First-principles data

Ba8Ni2Rh (C2/m) was studied in r²SCAN+rVV10, where its NN Ni–Ni separation equals 2.28 Å, its NN Ba–Rh separation equals 2.98 Å and its NN Ba–Ni separation equals 3.00 Å.

Within DFT (r2SCAN), monoclinic As2 O7 Pb2 (C2/m) is found to have a NN As–O separation of 1.67 Å and a NN Pb–O separation of 2.46 Å.